| Crystal | Space group | System | Method | net magnetization [Bohr magnetons per atom] |
|---|---|---|---|---|
| TiPtCu2 | P4/mmm | on the lattice of HfPtCu2 | HSE06 | 0.42 |